First-principles data

With r2SCAN meta-GGA, we obtain for dicobalt phosphide (Co2P) in Pm a single-crystal elastic constant C46 of -2.8 GPa.